Calculated properties

According to PBE0-D3(BJ), the gas-phase reaction In(vinyl)3 → In(vinyl)2 + vinyl has an In-C bond distance to the departing ligand in the reactant complex of 2.140 Å, a total Wiberg-Mayer bond order to the leaving ligand of 0.85, a relaxed force constant of the dissociating bond of 202 N/m, a Bader charge of the leaving ligand in the reactant of -0.43 e and a non-ZPE-corrected dissociation energy to fragments in their unrelaxed geometries of 327 kJ mol⁻¹.

At the PBE0-D3(BJ) level, the gas-phase reaction InMe2(nBu) → InMe2 + nBu shows an In-C bond distance to the departing ligand in the reactant complex of 2.178 Å, a total Wiberg-Mayer bond order to the leaving ligand of 0.82, a relaxed force constant of the dissociating bond of 176 N/m, a Bader charge of the leaving ligand in the reactant of -0.39 e and a non-ZPE-corrected dissociation energy to fragments in their unrelaxed geometries of 284 kJ mol⁻¹.

At the PBE0-D3(BJ) level, the gas-phase reaction InH3(C2H4) → InH3 + C2H4 shows an In-C bond distance to the departing ligand in the reactant complex of 2.816 Å, a total Wiberg-Mayer bond order to the leaving ligand of 0.27, a Bader charge of the leaving ligand in the reactant of 0.06 e and a non-ZPE-corrected dissociation energy to fragments in their unrelaxed geometries of 45 kJ mol⁻¹.

At the PBE0-D3(BJ) level, the gas-phase reaction InH2(CF3) → InH2 + CF3 shows an In-C bond distance to the departing ligand in the reactant complex of 2.229 Å, a total Wiberg-Mayer bond order to the leaving ligand of 0.76, a relaxed force constant of the dissociating bond of 165 N/m, a Bader charge of the leaving ligand in the reactant of -0.52 e and a non-ZPE-corrected dissociation energy to fragments in their unrelaxed geometries of 286 kJ mol⁻¹.